First-principles data

crystal, symmetry, method, spectral extent of optical hyperbolicity [eV], mean interband ε″ (800–2500 nm)
Sr4Fe3O10, I4/mmm, r2SCAN+U, 0.47, 6.9
Y3Mg3PdCu2, P-62m, r²SCAN, 0.00, 37
YNi9Si3, C2/m, r²SCAN, 0.00, 52
La2Ir2AsPO2, P4mm, r²SCAN, 0.46, 4.3
Sr3RhTi2O9, P4/mmm, r²SCAN, 0.62, 0.48
Li8Hg2In, R-3m, r²SCAN, 0.00, 28
La2RhZn5, Cmcm, r²SCAN, 0.00, 58
HfNi15Sn4, P4/mmm, r²SCAN, 0.00, 60
BaPd3Sb2, C2/m, r²SCAN, 0.00, 28
Y2RuAg2, I4/mmm, r²SCAN, 0.00, 42
Pd3Bi, P6_3/mmc, r²SCAN, 0.00, 39
Sc8Ag, I4/mmm, r²SCAN, 0.00, 32
Ca6Zn5Al, Cmmm, r²SCAN, 0.00, 18
YPd4ZnAl2, R-3m, r²SCAN, 0.00, 43
TaCu5Zn4, P4/mmm, r²SCAN, 0.00, 35
SrTl2, P6_3/mmc, r²SCAN, 0.00, 29